First-principles data

PBEsol ΔSCF on r2SCAN geometries gives interstitial H in ZrSiO4 (I41/amd) (charge +1, atom: Zr with 8 O at 2.09 to 2.49 Å, 2.9 Å from the defect) (remark: such values missed their lab check, which had only other elements) a core-level Zr 3d binding-energy shift (relative to the perfect crystal) of 0.43 eV. r2SCAN ΔSCF gives a silicon-for-zirconium substitution paired with hydrogen in an interstitial position in monoclinic zirconia (P2$_{1}$/c) (charge +1, atom: Zr with 7 O at 2.03 to 2.52 Å, 3.1 Å from the defect) (remark: such values missed their lab check, which had only other elements) a core-level Zr 3d binding-energy shift (relative to the perfect crystal) of 0.56 eV, an initial-state part of the Zr 3d shift (relative to the perfect crystal) of 0.58 eV and a final-state (screening) part of the Zr 3d shift (relative to the perfect crystal) of -0.02 eV. HSE06 ΔSCF on r2SCAN geometries predicts that a vacancy of Hf next to a vacancy of O in HfZrO4 (Pc) (polar orthorhombic phase, Hf and Zr in alternate (001) planes, charge -2, on the O site with 2 Hf at 2.04 to 2.13 Å and 1 Zr at 2.17 Å, atom: Zr with 6 O at 2.00 to 2.19 Å, 2.3 Å from the defect) (remark: such values missed their lab check, which had only other elements) has a core-level Zr 3d binding-energy shift (relative to the perfect crystal) of -0.12 eV. LAK ΔSCF on r2SCAN geometries predicts that a Zr atom (bonded to 7 O at 2.08 to 2.25 Å and 1 H at 2.38 Å; bonded to the added H; 2.7 Å into the orthorhombic Hf0.5Zr0.5O2 from the electrode's outer plane that the polarization points towards) at interstitial H (0.4 Å outside the electrode's outer plane that the polarization points towards) in a stack of orthorhombic Hf$_{0.5}$Zr$_{0.5}$O$_{2}$ sandwiched between W(001) electrodes with 6.0 additional O atoms/nm² (remark: atoms' shifts narrowly missed their lab check; one small model of the interface; the stack has a lower, rebuilt form; without the defect, a final state screened by an electron from the metal, up to 1 eV under the poorly screened one; a final state screened by an electron from the metal, up to 1 eV under the poorly screened one) has a core-level Zr 3d binding-energy shift (relative to the same atom without the defect) of 0.30 eV. PBEsol ΔSCF on HSE06 geometries predicts that a Zr atom (bonded to 7 O at 2.06 to 2.39 Å and 1 H at 2.15 Å; bonded to the added H; 6.1 Å into the orthorhombic Hf0.5Zr0.5O2 from the interface) at interstitial H (charge -1; 4.1 Å into the orthorhombic Hf0.5Zr0.5O2 from the interface) in a stack of orthorhombic Hf0.5Zr0.5O2(100) on amorphous SiO2 (remark: atoms' shifts narrowly missed their lab check; one small model of the interface; the alloy is an ordered stand-in) has a core-level Zr 3d binding-energy shift (relative to the same atom without the defect) of -0.14 eV, an initial-state part of the Zr 3d shift (relative to the same atom without the defect) of 0.00 eV and a final-state (screening) part of the Zr 3d shift (relative to the same atom without the defect) of -0.14 eV. r2SCAN ΔSCF on HSE06 geometries gives a Zr atom (bonded to 7 O at 2.04 to 2.31 Å; 2.9 Å from the defect's centre; 3.1 Å into the amorphous ZrO2 from the interface) at an O vacancy (charge +1; spin moment 1 μB; 1.7 Å into the amorphous ZrO2 from the interface) in a stack of ZrO$_{2}$ on Al$_{2}$O$_{3}$ (both amorphous) (remark: atoms' shifts narrowly missed their lab check; one small model of the interface; the mean of any spin-split line; includes a wider rearrangement of the stack; the carrier is trapped on other atoms nearby; includes a move of the unpaired electrons, which photoemission may not show) a core-level Zr 3d binding-energy shift (relative to the mean line inside the amorphous ZrO2 without the defect) of -0.42 eV. r2SCAN ΔSCF gives a Zr atom (bonded to 7 O at 2.08 to 2.34 Å; 2.6 Å from the defect's centre; 2.9 Å into the monoclinic ZrO2(010) from the electrode's outer plane) at interstitial H (2.0 Å into the monoclinic ZrO2(010) from the electrode's outer plane) in a stack of monoclinic ZrO$_{2}$(010) sandwiched between TiN(001) electrodes with an excess of 5.5 O atoms/nm² (remark: atoms' shifts narrowly missed their lab check; one small model of the interface; without the defect, a final state screened by an electron from the metal, up to 1 eV under the poorly screened one; a final state screened by an electron from the metal, up to 1 eV under the poorly screened one) a core-level Zr 3d binding-energy shift (relative to the same atom without the defect) of 0.03 eV. HSE06 ΔSCF predicts that a Zr atom (bonded to 5 O at 1.90 to 2.21 Å; 2.8 Å into the amorphous ZrO2 from the SiO2/ZrO2 interface nearest the channel's lower face) in a stack of ZrO2/SiO2 on Si(001) (remark: atoms' shifts narrowly missed their lab check; one small model of the interface; a final state kept from drawing electrons into an empty level) has a core-level Zr 3d binding-energy shift (relative to the mean line inside the amorphous ZrO2) of -0.06 eV. HSE06 ΔSCF gives a Zr atom (bonded to 7 O at 2.04 to 2.33 Å; 6.4 Å into the orthorhombic Hf0.5Zr0.5O2 from the interface) in a stack of Hf$_{0.5}$Zr$_{0.5}$O$_{2}$ (orthorhombic, (100) orientation) on Al$_{2}$O$_{3}$ (amorphous) (remark: atoms' shifts narrowly missed their lab check; one small model of the interface; the alloy is an ordered stand-in) a core-level Zr 3d binding-energy shift (relative to the mean line inside the orthorhombic Hf0.5Zr0.5O2) of 0.03 eV. PBEsol ΔSCF on r2SCAN geometries gives As on Si's site next to Zr on Si's site in alpha-quartz SiO2 (P3221) (charge +1, atom: Zr with 4 O at 1.92 to 2.02 Å, part of the defect) (remark: such values missed their lab check, which had only other elements) a core-level Zr 3d binding-energy shift (relative to Zr on Si's site at charge 0) of 1.12 eV.